Task: estimate the transition-state theory on RPBE//r2SCAN+rVV10 result for the reaction N-H* + BCl3 → N-BCl2* + HCl (first ligand exchange) on α-cristobalite SiO2(101) with 4.9 NH2 per nm² (1.63 nm² cell) (remark: r2SCAN+rVV10 missed its lab check on barriers; the surface is metastable, as it has a lower form).
Answer: log10 of the first-order rate constant in s⁻¹ for barrier crossing from the adsorbed state at 100 °C 5.3, log10 of the first-order rate constant in s⁻¹ for barrier crossing from the adsorbed state at 200 °C 6.9, log10 of the first-order rate constant in s⁻¹ for barrier crossing from the adsorbed state at 300 °C 8.0 and log10 of the first-order rate constant in s⁻¹ for barrier crossing from the adsorbed state at 400 °C 8.7